hexagonal BiC2Sc4Zn [P-6m2, No. 187]
functional: MACE-MPA-0 (machine-learned potential)
elastic modulus C44: 39.75 GPa
Poisson's ratio νH in the Hill approximation: 0.249
longitudinal wave velocity of the polycrystalline aggregate: 4.958 km s⁻¹
S-wave velocity of the polycrystalline material: 2.867 km s⁻¹
Debye temperature (elastic): 359.9 K